DFT-r2SCAN gives the (101) surface of HfTi2Ni4Sb4 [I-42m] (ending in half a plane of Sb over Ni, from the bulk band edges) an electron affinity of 3.98 eV.
r2SCAN+rVV10 predicts that the (001) surface of MgHg2Cd2Te5 [I-4m2] (ending in half a plane of Hg over Te and Cd, from the bulk band edges) has an electron affinity of 4.51 eV.
DFT-HSE06 predicts that the RhAsS (0 1 0) surface [Pca2₁, No. 29] (S termination above Rh, from the bulk band edges) has an electron affinity of 4.26 eV.
DFT-HSE06 predicts that the C₃H₆MnN₄O₄ (0 1 0) surface [Pca2₁, No. 29] (N termination above N and N, from the bulk band edges) has an electron affinity of 2.83 eV.
DFT-HSE06 gives the BaCaSiS₄ (1 0 1̄) surface [P2₁/m, No. 11] (Ca termination above 3 S, from the bulk band edges) an electron affinity of 1.55 eV.
DFT-HSE06 predicts that the La₂TeS₂ (011̄1) surface [P3̄m1, No. 164] (S termination above La, from the bulk band edges) has an electron affinity of 3.07 eV.
DFT-HSE06 predicts that the (101) surface of Sr5As2OS [P4/mmm] (ending in half a plane of Sr2O over Sr, from the bulk band edges) has an electron affinity of 0.77 eV.
DFT-HSE06 predicts that the (11-20) surface of YBi2ScO6 [R3] (ending in O over O, O and YBi2Sc, from the bulk band edges) has an electron affinity of 2.53 eV.
r2SCAN+rVV10 gives the GeAs₂Te₄ (101̄10) surface [R3̄m, No. 166] (Te termination above As, from the bulk band edges) an electron affinity of 4.29 eV.
DFT-r2SCAN gives the (101) surface of NbP2S8 [P-4n2] (ending in half a plane of S over S, from the bulk band edges) an electron affinity of 4.24 eV.
DFT-r2SCAN predicts that the 33R-silicon carbide (112̄0) surface (SiC termination above SiC, from the bulk band edges) has an electron affinity of 3.76 eV. Measurements on SiC (4H, P63mc) find an electron affinity of 3.2 eV.
DFT-r2SCAN predicts that the BaSr₂O₃ (0 0 1) surface [Immm, No. 71] (a half layer of BaO termination above Sr, from the bulk band edges) has an electron affinity of 0.34 eV.